Al5P4As (No. 119) by GFN1-xTB (tight binding) => C44 47.22 GPa, Poisson's ratio (Hill) 0.277, Vickers hardness predicted by an empirical model 5.459 GPa, longitudinal wave velocity of the polycrystalline aggregate 6.743 km/s, transverse acoustic velocity vT in polycrystalline form 3.743 km/s, Debye temperature ΘD from the average sound velocity 446.6 K
wurtzite copper(I) iodide by SevenNet-l3i5 (machine-learned potential) => C44 12.22 GPa, Poisson's ratio (Hill) 0.350, longitudinal wave velocity of the polycrystalline aggregate 3.231 km/s, transverse acoustic velocity vT in polycrystalline form 1.552 km/s, Debye temperature ΘD from the average sound velocity 171.3 K; vs expt.: CuI (zincblende, F-43m): longitudinal speed of sound 2.797 km/s (single crystal, 300 K, Hill average of single-crystal constants, ultrasonic pulse), Debye temperature 181 K
HfNbC2 (No. 123) by PET-OMat-S (machine-learned potential) => C44 154.3 GPa, Poisson's ratio (Hill) 0.219, longitudinal wave velocity of the polycrystalline aggregate 6.939 km/s, transverse acoustic velocity vT in polycrystalline form 4.161 km/s, Debye temperature ΘD from the average sound velocity 599.9 K
Be2Zn2SeSTe2 (No. 156) by PET-OMat-S (machine-learned potential) => C44 25.89 GPa